DFT results

With PET-OMat-S (machine-learned potential), we obtain for LaAg₂Ga₂ [#139] a formation energy of -0.42 eV per atom.

With LDA, we obtain for Sc₂PBi [#194] (external pressure of 1.5 GPa) a density of states within about 0.2 eV of the Fermi level of 0.542 states/eV per atom.